- hexagonal Al2C (aluminum carbide) in P6_3/mmc, no. 194, (10-10) slab, 13.5 Å film: rVV10 (remark: doubtful: it includes the strain energy of another functional's geometry) surface energy σ 1.23 J/m²
- trigonal InB3N4 in P3m1, no. 156, (11-20) slab, 4.1 Å film: DFT-PBEsol surface energy σ 0.35 J/m²
- monoclinic V-Pd compound V5Pd in C2/m, no. 12, (100) slab, 13.3 Å film: SevenNet-0 (machine-learned potential) surface energy σ 2.92 J/m²
- tetragonal YbAg2Si2 (ytterbium silver silicide) in I4/mmm, no. 139, (100) slab, 4.1 Å film: HISS (remark: doubtful: it includes the strain energy of another functional's geometry) surface energy σ 1.18 J/m²
- cubic Sc-Ru-Ir compound Sc2RuIr in Fm-3m, no. 225, (110) slab, 4.5 Å film: r²SCAN+SOC surface energy σ 2.09 J/m²
- monoclinic Zn3SSe2 in Cc, no. 9, (010) slab, 5.9 Å film: PET-OMat-S (machine-learned potential) surface energy σ 0.38 J/m²
- trigonal Nb-V-Mo compound Nb4V2Mo3 in P-3m1, no. 164, (0001) slab, 16.3 Å film: hybrid DFT (HSE06) (remark: doubtful: it includes the strain energy of another functional's geometry) surface energy σ 3.12 J/m²
- tetragonal Pd-Au-Al compound Pd2Au2Al in I4/mmm, no. 139, (101) slab, 8.6 Å film: optB88-vdW (remark: doubtful: it includes the strain energy of another functional's geometry) surface energy σ 1.57 J/m²
- tetragonal Ti2FeCoSb2 (titanium iron cobalt antimonide) in I-42d, no. 122, (110) slab, 8.3 Å film: DFT (r2SCAN) (remark: doubtful: it includes the strain energy of another functional's geometry) surface energy σ 1.71 J/m²
- rhombohedral CdHg3Te4 (cadmium mercury telluride) in R3m, no. 160, (11-20) slab, 11.5 Å film: DFT (LDA) (remark: doubtful: it includes the strain energy of another functional's geometry) surface energy σ 0.36 J/m²
- hexagonal Zr-Pt-Pd-Zn compound Zr3PtPd2Zn3 in P-62m, no. 189, (10-10) slab, 18.5 Å film: DFT-PBEsol surface energy σ 2.02 J/m²
- AgAlS2 in Pna21, (100) surface, 6.6 Å film: optB88-vdW (remark: doubtful: it includes the strain energy of another functional's geometry) surface energy σ 0.46 J/m²
- tetragonal Ag-Al compound AgAl8 in I4/mmm, no. 139, (001) slab, 8.0 Å film: DFT-PBEsol surface energy σ 1.12 J/m²
- orthorhombic Cs2Ni3S4 (cesium nickel sulfide) in Fmmm, no. 69, (110) slab, 7.6 Å film: PET-OMat-S (machine-learned potential) surface energy σ 0.66 J/m²
- monoclinic BaPdO3 (barium palladium oxide) in C2/m, no. 12, (100) slab, 4.9 Å film: DFT-PBEsol surface energy σ 0.54 J/m²
- monoclinic VNiGe (vanadium nickel germanide) in P2_1/m, no. 11, (010) slab, 8.1 Å film: hybrid DFT (HSE06) (remark: doubtful: it includes the strain energy of another functional's geometry) surface energy σ 2.23 J/m²
- tetragonal Ta2AlO6 (tantalum aluminum oxide) in P4_2/mnm, no. 136, (001) slab, 17.9 Å film: DFT-PBEsol surface energy σ 1.69 J/m²
- tetragonal Mg-Zr-Rh compound Mg2ZrRh in I4/mmm, no. 139, (100) slab, 8.6 Å film: DFT (r2SCAN) surface energy σ 1.29 J/m²
- chalcopyrite CuGaSe2, (110) slab, 4.0 Å film: DFT-PBEsol surface energy σ 0.37 J/m²
- trigonal GaAlAs2 (gallium aluminum arsenide) in P-3m1, no. 164, (11-20) slab, 11.2 Å film: DFT (r2SCAN) surface energy σ 0.32 J/m²
- HfCo4Ge6 in I-42m, (100) surface, 9.2 Å film: r²SCAN+rVV10 (remark: doubtful: it includes the strain energy of another functional's geometry) surface energy σ 2.01 J/m²
- Pd7BiTe2 in I4/mmm, (100) surface, 4.3 Å film: DFT (r2SCAN) surface energy σ 0.79 J/m²
- Mg3In2Ga in Cmmm, (010) surface, 13.6 Å film: DFT (LDA) (remark: doubtful: it includes the strain energy of another functional's geometry) surface energy σ 0.71 J/m²
- tetragonal Ca-Pt-Ga compound CaPt2Ga2 in I4/mmm, no. 139, (100) slab, 6.1 Å film: r²SCAN+rVV10 surface energy σ 1.27 J/m²